DFT results

| compound | symmetry | functional | remark | ΔE vs. I-42m order [meV per atom] |
|---|---|---|---|---|
| NaZn2AlSe4 | P1 | r²SCANh | doubtful: it includes the strain energy of another functional's geometry | 26.99 |
| ordered In0.75Al0.25Sb | Pmm2 | PET-OMat-S (machine-learned potential) | - | 2.277 |